GaSn, (100)-oriented film, thickness of about 11 Å, with substitution of the outermost Sn by Pb
functional: DFT-r2SCAN
work function: 4.0 eV

PdTaNbS6 in Cm, sheet, 1 layer
functional: PBE+D3(BJ)
work function: 5.6 eV

scandium sesquioxide (Sc2O3) in R-3c, O-site N, substitution level 1/24
functional: DFT-PBE
a-axis lattice constant: 5.375 Å
cell length c: 14.35 Å
average distance from the dopant site to its 4 nearest neighbors: 2.187 Å
relative change in volume per atom: 0.575 %

CuZnSe2 in R3m
functional: RPBE
D(E) averaged from about 0.4 eV below to about 0.4 eV above EF: 0.526 states/eV per atom

ordered Sn0.75Si0.25O2 in Pmmm
functional: MACE-MPA-0+D3(BJ) (machine-learned potential)
formation energy: -2.0 eV/atom

Ti2Sn2S7Se in P3m1, Sn-site Ta (site 2 of 2), substitution level 1/6
functional: DFT-PBE
calculated HOMO-LUMO gap: 0.000 eV

β-gallium monosulfide, atomically thin sheet, 1 layer thick
functional: DFT (LDA)
E_vac − E_CBM: 3.8 eV

InAl2Sb3 in I-4m2, (100) face, 4.4 Å thick film
functional: DFT-HSE06
E_vac − E_CBM: 3.5 eV

Hf2TiSnS8, atomically thin sheet
functional: vdW-DF-C09
ionization potential (IP): 6.2 eV

TiNbAlC in P-3m1, neutral native Al interstitial, 32-atom supercell
functional: DFT (LDA)
largest atomic shift in the host crystal: 0.867 Å

ordered Sc0.8Al0.2N in C2/m, (100) face, 13.5 Å thick film
functional: DFT-r2SCAN
remark: doubtful: it includes the strain energy of another functional's geometry
E_surf: 3.8 J/m²

GeSi2N4 in Imma, neutral Si vacancy (6-fold site), 28-atom cell
functional: DFT-PBE
remark: doubtful
net spin magnetic moment per cell: 0.269 μ_B
largest on-site spin moment: 0.109 μ_B

alpha-anhydrous cadmium sulfate
functional: PBE+D3
calculated band gap: 2.9 eV

wurtzite GaP in P63mc, (10-10) surface, 6.6 Å film
functional: DFT-PBE
E_vac − E_CBM: 3.8 eV
lab value: GaP (F-43m): electron affinity = 4 eV (300 K)

Zr2Co2PSb in R3m
functional: DFT-PBE
a-axis lattice constant: 4.170 Å
cell length c: 20.56 Å
mass density: 7.290 g/cm³
avg. NN distance rNN: 2.464 Å
min. internuclear distance: 2.411 Å

ZrTi3O8 in Pm, Ga substituting for Ti (site 1 of 3), 1 in 6
functional: DFT-PBEsol
net spin magnetic moment per cell: 0.999 μ_B
largest on-site spin moment: 0.154 μ_B